First-principles data

4H-SiC, bromine substituting for carbon, 4H, hex. C site, net charge +3, 1E+20 defects/cc, excl. free-carrier scattering by HSE06 (partly with r2SCAN force constants) + T-matrix and Boltzmann transport (remark: the same calculation in r2SCAN missed its lab check on dopants that give free carriers; the defect's scattering is probably a little low; from a small supercell, whose images affect the defect strongly) -> lattice thermal conductivity perpendicular to the c axis at 300 K 180 W/(m K), c-axis lattice thermal conductivity κL at 300 K 158 W/(m K)